DFT results

Crystal  Space group  Case  Method  Remark  Highest optical phonon frequency at Γ [cm⁻¹]
Ga4As2BiP  I-4, No. 82  +1.6% biaxial strain in the (110) plane, other dimensions held  PBEsol  without LO-TO splitting  313
ordered Ga0.125Al0.875Sb  P3m1, No. 156  -  PET-OMAD-S (machine-learned potential)  without LO-TO splitting  319
InAgIrZr  F-43m, No. 216  -  PBEsol  without LO-TO splitting  176
Zn4CdS3Te2  R3m, No. 160  -  HISS  without LO-TO splitting  343